Computed values

## SrSn3S4 (R-3m)
r2SCAN+rVV10 results
modulus of rigidity: 33 GPa
modulus of elasticity in tension: 83 GPa

## KTbO2 (R-3m)
r2SCANh results
remark: 4f moments left out
magnetic moment: 0.00 μB/atom

## RbAgNb4P2S20 (P1)
HSEsol results
magnetic moment: 0.00 μB/atom

## HfV2O6 (C2/m)
r2SCAN+U results
V/N: 13.6 Å3/atom

## Ca3MoO6 (P21/c)
r2SCAN+rVV10 results
magnetic moment: 0.00 μB/atom

## scheelite-type HfSiO4 (I41/a)
hybrid DFT (HSE06) results
calculated band-gap energy: 6.73 eV
measured: HfSiO4 (amorphous): band gap 6.0 eV

## half-Heusler TiPtSn (F-43m)
DFT (r2SCAN) results
r2SCAN phonon thermal conductivity in the a direction at 300 K from Boltzmann transport theory: 18.55 W/(m K)
phonon thermal conductivity along b at 300 K from r²SCAN Boltzmann transport calculations: 18.55 W/(m K)
lattice thermal conductivity along the c axis at 300 K (BTE, r2SCAN): 18.55 W/(m K)
κ-weighted median phonon MFP (r2SCAN, BTE, 300 K): 143.7 nm
direction-averaged phonon thermal conductivity of the isotopically pure crystal at 300 K from the Boltzmann transport equation with r2SCAN: 19.04 W/(m K)
four-phonon contribution to the total scattering rate of heat-carrying phonons at 300 K (BTE, r2SCAN): 5.0 %

## LaPtBr (P213)
hybrid DFT (HSE06) results
calculated band-gap energy: 2.68 eV